formula, space group, system, theory, remark, result
Nb7Ni, No. 166, -1% uniaxial strain along [11-20], GFN1-xTB (tight binding), -, energy difference ΔE with respect to the unstrained lattice 0.429 meV atom⁻¹; σ_uniaxial (tensile > 0) -0.871 GPa
AlInB8P6Sb4, No. 6, "+2% uniaxial strain along [010], other dimensions held", PBEsol, -, energy difference ΔE with respect to the unstrained lattice 3.938 meV atom⁻¹; σ_uniaxial (tensile > 0) 4.100 GPa
Sr2CuPd3P4, P-4m2, +1.5% biaxial strain in the (001) plane, PET-OMat-S (machine-learned potential), -, energy difference ΔE with respect to the unstrained lattice 3.082 meV atom⁻¹; average in-plane stress (tensile positive) 1.748 GPa
Pt8Al, No. 139, -2% uniaxial strain along [001], SevenNet-0 (machine-learned potential), -, energy difference ΔE with respect to the unstrained lattice 0.972 meV atom⁻¹; σ_uniaxial (tensile > 0) -0.981 GPa
CoPt3Ni4, No. 44, -1% biaxial strain in the (100) plane, EAM (force field), -, energy difference ΔE with respect to the unstrained lattice 1.172 meV atom⁻¹; average in-plane stress (tensile positive) -1.591 GPa
hexagonal GeSb4Te7, -, +1.5% shear strain between [0001] and [1-100], SCAN+rVV10, -, energy difference ΔE with respect to the unstrained lattice 0.680 meV atom⁻¹; shear stress 0.478 GPa
L10 PdHg, -, +1.5% shear strain between [100] and [001], MACE-MPA-0 (machine-learned potential), -, energy difference ΔE with respect to the unstrained lattice 0.658 meV atom⁻¹; shear stress 0.779 GPa
FeNi5, No. 123, +1% biaxial strain in the (001) plane, EAM (force field), -, energy difference ΔE with respect to the unstrained lattice 1.370 meV atom⁻¹; average in-plane stress (tensile positive) 1.999 GPa
SnPbSeTe, No. 129, "+1.5% biaxial strain in the (001) plane, other dimensions held", r2SCAN+rVV10, doubtful, energy difference ΔE with respect to the unstrained lattice 5.480 meV atom⁻¹
Sc2Al, No. 194, +0.5% biaxial strain in the (10-10) plane, PET-OMAD-S (machine-learned potential), -, energy difference ΔE with respect to the unstrained lattice 0.401 meV atom⁻¹; average in-plane stress (tensile positive) 0.635 GPa
β-acetonitrile (C2H3N), No. 36, +4.5% uniaxial strain along [010], r2SCAN+D3(BJ), -, energy difference ΔE with respect to the unstrained lattice 0.977 meV atom⁻¹; σ_uniaxial (tensile > 0) 0.698 GPa
YMnFeGe2, No. 119, +1.5% biaxial strain in the (001) plane, LDA, -, energy difference ΔE with respect to the unstrained lattice 4.640 meV atom⁻¹; average in-plane stress (tensile positive) 3.168 GPa
Sr3Ta2TiO9, No. 164, -1.6% uniaxial strain along [11-20], SevenNet-l3i5 (machine-learned potential), -, energy difference ΔE with respect to the unstrained lattice 1.782 meV atom⁻¹; σ_uniaxial (tensile > 0) -2.720 GPa
HfZr3Ni2Ge2Si2, Cm, -3% biaxial strain in the (010) plane, PBEsol, -, energy difference ΔE with respect to the unstrained lattice 24.51 meV atom⁻¹; average in-plane stress (tensile positive) -8.687 GPa
Mn2Ge, No. 194, -3% uniaxial strain along [0001], LDA, doubtful, energy difference ΔE with respect to the unstrained lattice 13.08 meV atom⁻¹; σ_uniaxial (tensile > 0) -11.97 GPa
Sr3Zn2Sn2, No. 71, +1.5% biaxial strain in the (001) plane, SevenNet-0 (machine-learned potential), -, energy difference ΔE with respect to the unstrained lattice 2.326 meV atom⁻¹; average in-plane stress (tensile positive) 0.794 GPa